Hf2 In1 N6 Sc3 [Pm, No. 6] / HISS / electronic DOS in a window of about ±0.4 eV centered on the Fermi energy 0.150 states/eV per atom
Al6 Mn1 [Cmcm, No. 63], point defect W_Mn, 1 in 4 / optPBE-vdW / electronic DOS in a window of about ±0.4 eV centered on the Fermi energy 0.380 states/eV per atom